DFT results

- underdense amorphous InGaZnO4 of density 4.75 g/cm³, O atom (bonded to 1 Ga and 2 Zn; 3.64 Å from the defect) at interstitial H (charge +1; as a hydroxyl; nearest metals Ga at 2.4 Å, In at 2.7 Å, Ga at 3.3 Å, Zn at 3.5 Å and Ga at 3.7 Å): LAK on r2SCAN geometries (remark: such values missed their lab check; a learned potential made the glass) quadrupole coupling C_Q of ¹⁷O 4.36 MHz